{"formula": "substitutional Cl at the Mo site 2.4 Å below the Si-terminated Mo3Si(110) surface", "xc": "rev-vdW-DF2", "remark": "this method missed its lab check on pure metals; metastable, as a structure with a displaced host atom lies over 1 eV lower", "substitution energy of Cl for Mo (Cl referenced to gas-phase HCl minus ½ H2, Mo to solid Mo) [eV]": 4.25, "segregation energy relative to the equivalent site 4.1 Å below the surface (negative if this site is favored) [eV]": 0.15}
{"formula": "Ag occupying a single Si vacancy 1.4 Å below the MnP-type RhSi(011) surface with Si termination", "case": "b < a < c setting, Ag relaxes off-site", "xc": "RPBE on rescaled rev-vdW-DF2 geometries", "remark": "the same calculation in rev-vdW-DF2 missed its lab check on pure metals", "ΔE_sub (Ag from Ag(s), Si to Si(s)) [eV]": 2.45, "segregation energy relative to the equivalent site 4.2 Å below the surface (negative if this site is favored) [eV]": -0.98}
{"formula": "O in place of one Ti atom 2.8 Å below the Si/Ti-terminated C54-TiSi2(131) surface", "case": "axes a < b < c, O relaxes off the site", "xc": "rev-vdW-DF2", "remark": "this method missed its lab check on pure metals", "substitution energy of O for Ti (O referenced to gas-phase H2O minus H2, Ti to solid Ti) [eV]": 3.19, "segregation energy relative to the equivalent site 4.6 Å below the surface (negative if this site is favored) [eV]": -0.10}
{"formula": "S_Mo in the outermost atomic layer of Mo(110)", "case": "S moves off-site on relaxation", "xc": "BEEF-vdW on rescaled rev-vdW-DF2 geometries", "remark": "the same calculation in rev-vdW-DF2 missed its lab check on pure metals", "substitution energy of S for Mo (S referenced to gas-phase H2S minus H2, Mo to solid Mo) [eV]": -1.55, "segregation energy relative to the equivalent site 4.4 Å below the surface (negative if this site is favored) [eV]": -2.86}
{"formula": "substitutional Ga at a site 4.6 Å below the Pt(111) surface", "xc": "RPBE on rescaled rev-vdW-DF2 geometries", "remark": "the same calculation in rev-vdW-DF2 missed its lab check on pure metals", "formation energy of substitutional Ga at the Pt site relative to GaH3(g) − 3/2 H2(g) and Pt(s) [eV]": -2.87}
{"formula": "single Hf-for-Co substitution 0.9 Å under the mixed Co–Si termination of CoSi(100)", "xc": "BEEF-vdW on rescaled rev-vdW-DF2 geometries", "remark": "the same calculation in rev-vdW-DF2 missed its lab check on pure metals; the clean slab may be magnetic", "Hf_Co defect formation energy (μ_Hf from solid Hf, μ_Co from ferromagnetic bulk Co) [eV]": 0.18}
{"formula": "Ge in place of one N atom 2.4 Å below the N-terminated ε-TaN(10-11) surface", "xc": "rev-vdW-DF2", "remark": "this method missed its lab check on pure metals", "substitution energy (Ge taken from solid Ge, N returned to gaseous NH3 minus 3/2 H2) [eV]": 5.98, "segregation energy relative to the equivalent site 4.8 Å below the surface (negative if this site is favored) [eV]": -0.44}
{"formula": "substitutional Sn on one Si site 0.5 Å below the Si-terminated (112) surface of tetragonal WSi2", "xc": "rev-vdW-DF2", "remark": "this method missed its lab check on pure metals", "Sn-for-Si substitution energy vs. α-Sn(s) and Si(s) [eV]": 0.17, "segregation energy relative to the equivalent site 4.4 Å below the surface (negative if this site is favored) [eV]": -1.83}
{"formula": "substitutional Ga at the Zr site 4.3 Å below the Si-terminated ZrSi2(021) surface", "case": "axes c < a < b", "xc": "BEEF-vdW on rescaled rev-vdW-DF2 geometries", "remark": "the same calculation in rev-vdW-DF2 missed its lab check on pure metals", "formation energy of substitutional Ga at the Zr site relative to GaH3(g) − 3/2 H2(g) and Zr(s) [eV]": 3.28}
{"formula": "Li_W substitutional defect in amorphous WN", "case": "site average", "xc": "PBEsol on r²SCAN geometries", "remark": "not checked against measurements; a learned potential made the glass", "E_f of the substitutional defect relative to bulk Li and bulk W [eV]": -0.56}
{"formula": "single B-for-Al substitution 4.1 Å under the mixed Al–Co termination of CoAl(110)", "xc": "r²SCAN+rVV10 on rescaled rev-vdW-DF2 geometries", "remark": "the same calculation in rev-vdW-DF2 missed its lab check on pure metals; the slab may have a lower magnetic state", "formation energy of substitutional B at the Al site relative to BH3(g) − 3/2 H2(g) and Al(s) [eV]": 1.08}
{"formula": "zirconium incorporated at one Al lattice site 4.7 Å beneath the Al-terminated (001) surface of CuAl2 (θ)", "xc": "BEEF-vdW on rescaled rev-vdW-DF2 geometries", "remark": "the same calculation in rev-vdW-DF2 missed its lab check on pure metals", "ΔE_sub (Zr from Zr(s), Al to Al(s)) [eV]": -0.58}
{"formula": "I in place of one Ni atom 2.1 Å below the Al/Ni-terminated NiAl(110) surface", "xc": "rev-vdW-DF2", "remark": "this method missed its lab check on pure metals; metastable, as a structure with a displaced host atom lies over 1 eV lower", "substitutional defect formation energy E_f (I source: gaseous HI − ½ H2, Ni sink: ferromagnetic solid Ni) [eV]": 4.72, "segregation energy relative to the equivalent site 4.2 Å below the surface (negative if this site is favored) [eV]": -1.22}
{"formula": "B in place of one Si atom 1.9 Å below the Co/Si-terminated CoSi2(110) surface", "xc": "r²SCAN+rVV10 on rescaled rev-vdW-DF2 geometries", "remark": "the same calculation in rev-vdW-DF2 missed its lab check on pure metals", "formation energy of substitutional B at the Si site relative to BH3(g) − 3/2 H2(g) and Si(s) [eV]": 0.08, "segregation energy relative to the equivalent site 3.8 Å below the surface (negative if this site is favored) [eV]": -0.41}
{"formula": "copper incorporated at one Si lattice site 0.4 Å beneath the NbSi2(10-12) surface (Si-terminated)", "xc": "RPBE on rescaled rev-vdW-DF2 geometries", "remark": "the same calculation in rev-vdW-DF2 missed its lab check on pure metals", "ΔE_sub (Cu from Cu(s), Si to Si(s)) [eV]": 1.19, "segregation energy relative to the equivalent site 4.1 Å below the surface (negative if this site is favored) [eV]": -0.29}
{"formula": "Pt-doped ferromagnetic Co(0001) (one Co site substituted, 4.0 Å below the surface)", "xc": "BEEF-vdW on rescaled rev-vdW-DF2 geometries", "remark": "the same calculation in rev-vdW-DF2 missed its lab check on pure metals", "Pt_Co defect formation energy (μ_Pt from solid Pt, μ_Co from ferromagnetic bulk Co) [eV]": -0.08}
{"formula": "one Ag atom filling a single Si vacancy in the top atomic layer of the Si-terminated (111) facet of NiSi2", "xc": "rev-vdW-DF2", "remark": "this method missed its lab check on pure metals", "ΔE_sub (Ag from Ag(s), Si to Si(s)) [eV]": 0.66, "segregation energy relative to the equivalent site 4.6 Å below the surface (negative if this site is favored) [eV]": 0.12}
{"formula": "Mg in place of one W atom 4.6 Å below the W(100) surface", "xc": "r²SCAN+rVV10 on rescaled rev-vdW-DF2 geometries", "remark": "the same calculation in rev-vdW-DF2 missed its lab check on pure metals", "ΔE_sub (Mg from Mg(s), W to W(s)) [eV]": 1.77}
{"formula": "substitutional C at a site 3.9 Å below the Pd(100) surface", "case": "C moves off-site on relaxation", "xc": "r²SCAN+rVV10 on rescaled rev-vdW-DF2 geometries", "remark": "the same calculation in rev-vdW-DF2 missed its lab check on pure metals", "reaction energy for C substitution on the Pd site, consuming CH4(g) and producing 2 H2(g) and Pd(s) [eV]": 2.53}
{"formula": "Ni in place of one Ta atom 2.2 Å below the Ta(110) surface", "xc": "r²SCAN+rVV10 on rescaled rev-vdW-DF2 geometries", "remark": "the same calculation in rev-vdW-DF2 missed its lab check on pure metals", "energy change on replacing one Ta with Ni (solid Ta and ferromagnetic solid Ni reservoirs) [eV]": 0.45, "segregation energy relative to the equivalent site 4.6 Å below the surface (negative if this site is favored) [eV]": 0.34}
{"formula": "substitutional In on one Si site 2.5 Å below the Si-terminated (112) surface of tetragonal MoSi2", "xc": "RPBE on rescaled rev-vdW-DF2 geometries", "remark": "the same calculation in rev-vdW-DF2 missed its lab check on pure metals", "formation energy of substitutional In at the Si site relative to InH3(g) − 3/2 H2(g) and Si(s) [eV]": 0.91, "segregation energy relative to the equivalent site 4.4 Å below the surface (negative if this site is favored) [eV]": 0.28}
{"formula": "Sb in place of one Al atom in the top plane of the Al/Ir-terminated IrAl(110) surface", "xc": "r²SCAN+rVV10 on rescaled rev-vdW-DF2 geometries", "remark": "the same calculation in rev-vdW-DF2 missed its lab check on pure metals", "formation energy of substitutional Sb at the Al site relative to SbH3(g) − 3/2 H2(g) and Al(s) [eV]": -1.15, "segregation energy relative to the equivalent site 4.4 Å below the surface (negative if this site is favored) [eV]": -3.80}
{"formula": "Br_Ru in the outermost atomic layer of Ru(10-11)", "case": "Br moves off-site on relaxation", "xc": "r²SCAN+rVV10 on rescaled rev-vdW-DF2 geometries", "remark": "the same calculation in rev-vdW-DF2 missed its lab check on pure metals", "substitution energy of Br for Ru (Br referenced to gas-phase HBr minus ½ H2, Ru to solid Ru) [eV]": -1.24, "segregation energy relative to the equivalent site 4.4 Å below the surface (negative if this site is favored) [eV]": -5.78}
{"formula": "substitutional Ga at a site 3.8 Å below the Ir(100) surface", "xc": "BEEF-vdW on rescaled rev-vdW-DF2 geometries", "remark": "the same calculation in rev-vdW-DF2 missed its lab check on pure metals; the real surface reconstructs, unlike this one", "formation energy of substitutional Ga at the Ir site relative to GaH3(g) − 3/2 H2(g) and Ir(s) [eV]": -1.61}
{"formula": "substitutional Ti on the Si site 0.6 Å below the Ni-terminated δ-Ni2Si(100) surface", "case": "b < a < c setting", "xc": "r²SCAN+rVV10 on rescaled rev-vdW-DF2 geometries", "remark": "the same calculation in rev-vdW-DF2 missed its lab check on pure metals; the clean slab may be magnetic", "ΔE_sub (Ti from Ti(s), Si to Si(s)) [eV]": 1.05}
{"formula": "one Al atom filling a single Sc vacancy in the top atomic layer of the Sc-terminated (010) facet of ScSi", "case": "axes c < a < b", "xc": "rev-vdW-DF2", "remark": "this method missed its lab check on pure metals", "ΔE_sub (Al from Al(s), Sc to Sc(s)) [eV]": 1.91}
{"formula": "sulfur incorporated at one Si lattice site 2.7 Å beneath the IrSi(011) surface (Si-terminated)", "case": "b < a < c setting", "xc": "RPBE on rescaled rev-vdW-DF2 geometries", "remark": "the same calculation in rev-vdW-DF2 missed its lab check on pure metals", "substitution energy of S for Si (S referenced to gas-phase H2S minus H2, Si to solid Si) [eV]": 2.59}
{"formula": "O in place of one Ru atom 0.2 Å below the Ru/Si-terminated CsCl-type RuSi(110) surface", "case": "O relaxes off the site", "xc": "rev-vdW-DF2", "remark": "this method missed its lab check on pure metals", "substitution energy of O for Ru (O referenced to gas-phase H2O minus H2, Ru to solid Ru) [eV]": 0.84, "segregation energy relative to the equivalent site 4.2 Å below the surface (negative if this site is favored) [eV]": -2.64}
{"formula": "C in place of one Si atom 3.3 Å below the Ni/Si-terminated NiSi(010) surface", "case": "axes b < a < c", "xc": "BEEF-vdW on rescaled rev-vdW-DF2 geometries", "remark": "the same calculation in rev-vdW-DF2 missed its lab check on pure metals", "reaction energy for C substitution on the Si site, consuming CH4(g) and producing 2 H2(g) and Si(s) [eV]": 4.28, "segregation energy relative to the equivalent site 5.0 Å below the surface (negative if this site is favored) [eV]": 0.02}
{"formula": "Mg in place of one Sc atom 4.9 Å below the Al/Sc-terminated Al3Sc(111) surface", "xc": "BEEF-vdW on rescaled rev-vdW-DF2 geometries", "remark": "the same calculation in rev-vdW-DF2 missed its lab check on pure metals", "ΔE_sub (Mg from Mg(s), Sc to Sc(s)) [eV]": 2.14}
{"formula": "one I atom filling a single Al vacancy in the top atomic layer of the Al-terminated (110) facet of Al3Ti", "case": "I moves off-site on relaxation", "xc": "RPBE on rescaled rev-vdW-DF2 geometries", "remark": "the same calculation in rev-vdW-DF2 missed its lab check on pure metals", "substitution energy of I for Al (I referenced to gas-phase HI minus ½ H2, Al to solid Al) [eV]": -0.22, "segregation energy relative to the equivalent site 5.4 Å below the surface (negative if this site is favored) [eV]": -2.71}
{"formula": "Sn on Ta's site in amorphous Ru37Ta37N26", "case": "mean over sites", "xc": "PBEsol on r²SCAN geometries", "remark": "not checked against measurements; a learned potential made the glass; only 2 sites gave a value", "E_f of the substitutional defect relative to bulk Sn and bulk Ta [eV]": 2.64}